Computed values

1. TaLaCa2O6 (R-3, no. 148): r²SCAN shifted to the HSE06 gap long-wavelength refractive index 1.96, electronic dielectric constant 3.85, real part of the complex refractive index at 589 nm 2.00, zero-frequency electronic birefringence Δn(0) 0.018, refractive-index anisotropy at 589 nm 0.018, Abbe number Vd 35
2. Sn2RaCl6 (C2/m, no. 12): r²SCAN+rVV10 shifted to the HSE06 gap long-wavelength refractive index 1.99, electronic dielectric constant 3.98, real part of the complex refractive index at 589 nm 2.07, zero-frequency electronic birefringence Δn(0) 0.150, refractive-index anisotropy at 589 nm 0.194, Abbe number Vd 18